{"formula": "NaAlI4", "sg": "I-4", "case": "(100) surface, 14.3 Å film", "xc": "HSE", "valence band maximum below the vacuum level [eV]": 7.20}
{"formula": "AlV3", "sg": "No. 65", "case": "(010) slab, slab thickness = 4.2 Å", "xc": "HSE", "theoretical bandgap energy [eV]": 0.00, "experimental value": "bulk AlV3 (phase not stated): band gap = 0 eV (a metal, no gap)"}
{"formula": "ZnTe", "sg": "P-3m1", "case": "neutral Te vacancy, 36-atom cell, Zn-rich", "xc": "r2SCAN+D3(BJ)", "formation energy E_f [eV]": 1.68}
{"formula": "WMn3O6", "sg": "No. 148", "case": "substitutional tantalum on the tungsten site (site 1 of 2), site fraction 1/4", "xc": "r²SCAN", "remark": "not the ground state", "theoretical largest spacing between adjacent energy levels near the Fermi level [eV]": 1.083, "theoretical energy gap between occupied and unoccupied states [eV]": 0.000}
{"formula": "NiNb4", "sg": "No. 69", "xc": "MACE-MPA-0 (machine-learned potential)", "lowest Γ-point phonon frequency excluding acoustic modes (imaginary reported as negative) [cm⁻¹]": 65.02}
{"formula": "NiCoTa", "sg": "No. 107", "case": "(100) slab, slab thickness = 6.2 Å", "xc": "EAM (force field)", "surface energy γ [J/m²]": 2.22}
{"formula": "GeBi4Te7", "sg": "P-3m1", "case": "Mo substituting for Ge, 1 in 4", "xc": "rVV10", "energy of substitution [eV]": 1.74}
{"formula": "CoCeSb2", "sg": "No. 129", "case": "(101) slab, slab thickness = 7.8 Å", "xc": "GGA-PBEsol", "vacuum work function [eV]": 4.26}
{"formula": "MoRh2Zn", "sg": "P4/mmm", "case": "(110) surface, 5.9 Å film", "xc": "r2SCAN+rVV10", "vacuum work function [eV]": 4.76}
{"formula": "L10 HgPt", "case": "(110) slab, slab thickness = 12.6 Å", "xc": "WC", "vacuum work function [eV]": 4.01}
{"formula": "InPdPtSc", "sg": "No. 216", "case": "substitutional germanium on the indium site, site fraction 1/8", "xc": "r2SCAN+SOC", "near-Fermi-level density of states (DOS, window half-width ≈ 0.4 eV) [states/eV per atom]": 0.455}
{"formula": "Zn3HgCdTe5", "sg": "No. 160", "xc": "HSE", "theoretical bandgap energy [eV]": 1.16}
{"formula": "V5B2P", "sg": "No. 140", "case": "neutral missing phosphorus atom, cell size N_atoms = 32", "xc": "vdW-DF-cx", "near-Fermi-level density of states (DOS, window half-width ≈ 0.4 eV) [states/eV per atom]": 0.553}
{"formula": "InNi4Ca2Sb3", "sg": "No. 115", "case": "neutral missing calcium atom, 30-atom host supercell, chemical potentials taken from the elemental phases", "xc": "GGA-PBEsol", "formation energy E_f [eV]": 3.28}
{"formula": "Al3Ga3As4Sb2", "sg": "No. 25", "case": "neutral gallium on the antimony site (site 2 of 2), cell size N_atoms = 24", "xc": "r2SCAN+rVV10", "remark": "doubtful", "net spin magnetic moment per cell [Bohr magnetons]": 0.465, "maximum atom-resolved spin moment [Bohr magnetons]": 0.079}
{"formula": "MgAg2TeSe4", "sg": "Imma", "case": "(110) surface, 8.3 Å film", "xc": "PET-OMat-S (machine-learned potential)", "surface energy γ [J/m²]": 0.20}
{"formula": "Zn3Mg3S4Se2", "sg": "No. 8", "case": "neutral missing zinc atom (site 2 of 3), cell size N_atoms = 36", "xc": "r2SCAN0", "theoretical largest spacing between adjacent energy levels near the Fermi level [eV]": 3.155, "theoretical energy gap between occupied and unoccupied states [eV]": 3.155}
{"formula": "Mo2HfO8", "sg": "No. 164", "xc": "MS0", "remark": "doubtful: it includes the strain energy of another functional's geometry", "formation energy [eV/atom]": -2.51}
{"formula": "Co2Mn", "sg": "No. 227", "case": "substitutional chromium on the manganese site, site fraction 1/8", "xc": "PBEsol+DMFT", "maximum long-time d-shell magnetic moment in the paramagnetic phase [Bohr magnetons]": 3.588, "largest unscreened (instantaneous) d-shell local moment [Bohr magnetons]": 3.743}
{"formula": "Al3GaPSb3", "sg": "No. 160", "case": "neutral missing gallium atom, 32-atom host supercell, chemical potentials taken from the elemental phases", "xc": "r²SCAN", "formation energy E_f [eV]": 3.40}
{"formula": "Pb4SeS2", "sg": "No. 12", "xc": "r²SCAN", "cell volume per atom [Å³ per atom]": 28.3}
{"formula": "AlPS2Se2", "sg": "No. 16", "case": "neutral missing sulfur atom, 24-atom host supercell, chemical potentials taken from the elemental phases", "xc": "MACE-MPA-0 (machine-learned potential)", "remark": "doubtful: it includes the strain energy of another functional's geometry", "formation energy E_f [eV]": 1.68}
{"formula": "Al4Cu2NiRu", "sg": "No. 38", "case": "neutral nickel on the ruthenium site, 32-atom host supercell, chemical potentials taken from the elemental phases", "xc": "r2SCAN+rVV10", "formation energy E_f [eV]": 0.53}
{"formula": "LaPd2SbP", "sg": "Cmme", "case": "Ag substituting for Pd (5-fold site), 1 in 12", "xc": "HSE", "energy of substitution [eV]": 1.78}